Simulation summary

- Cu₃AuAl₂ [I4₁/amd]: DFT-r2SCAN K_0 148 GPa
- HfZn₂₂ [Fd-3m]: DFT-r2SCAN K_0 98 GPa
- KMnH2BP2O9 [P21/c]: r2SCAN+U K_0 53 GPa
- Sr5O(AsO4)3 [P63/m]: DFT-r2SCAN K_0 74 GPa
- C₁₄H₃₂N₆ [P-1]: r2SCAN+rVV10 K_0 14 GPa
- Ni₂RhPtSi₂ [P4mm]: DFT-r2SCAN K_0 236 GPa
- C7H10O6 [P21]: r2SCAN+rVV10 K_0 16 GPa
- ScNiRhAu [Pmmm]: DFT-r2SCAN K_0 171 GPa
- Mg₄ZnSe₅ [R3m]: r2SCAN+rVV10 K_0 54 GPa
- CsLuS₂ [R-3m]: r2SCAN+rVV10 K_0 50 GPa
- U₄FeGa₁₂ [Im-3m]: DFT-r2SCAN K_0 95 GPa
- Ca2Mn2C3 [C2/m]: DFT-r2SCAN K_0 101 GPa
- La₄PtAu₃ [Pmm2]: DFT-r2SCAN K_0 74 GPa
- SrTe₃O₈ [P4₂/m]: DFT-r2SCAN K_0 97 GPa
- CaZn3In [Cmme]: DFT-r2SCAN K_0 59 GPa
- Ca4P2Te [Fd-3m]: r2SCAN+rVV10 K_0 39 GPa
- Mn₂Te₃Se [Pm]: r2SCAN+rVV10 K_0 36 GPa
- ZrAg₉ [C2/m]: DFT-r2SCAN K_0 108 GPa
- C₂₀H₂₀Cu₅N₆O₁₄ [P-1]: r2SCAN+rVV10 K_0 22 GPa
- Sc3CuGa5 [P-62m]: DFT-r2SCAN K_0 96 GPa
- Mn₃Rh₂Se₈ [C2/m]: DFT-r2SCAN K_0 44 GPa
- Ca₂Ga₃Al₂ [C2/m]: DFT-r2SCAN K_0 53 GPa
- Mg₃Sc₄S₈ [C2/m]: DFT-r2SCAN K_0 80 GPa
- Rb2AgNbSe4 [Fddd]: r2SCAN+rVV10 K_0 20 GPa